Q: What does LAK with a full core hole on r2SCAN geometries give for an O atom (neighbours Ga at 1.86 Å (which has 4 O), Zn at 1.99 Å (4 O), In at 2.14 Å (6 O); 2.71 Å from the defect) at an O vacancy (charge 0; the missing O was bonded to 3 In and 1 Zn; nearest metals In at 1.5 Å, In at 2.0 Å, In at 2.4 Å, Zn at 2.5 Å and Zn at 3.1 Å) in InGaZnO4 (amorphous) (broadened by 1 eV, energy scale aligned to the experimental peak of ZnO) (remark: such values missed their lab check; a learned potential made the glass)?
A: The O K-edge absorption onset at a cross section of 0.25 Mb is 531.56 eV, the intensity-weighted mean energy of the O K-edge absorption (528–548 eV) is 538.53 eV, the position of the 1st of 2 absorption peaks at the O K edge is 534.3 eV and the energy of the 2nd of 2 maxima in the oxygen K-edge X-ray absorption spectrum is 538.3 eV.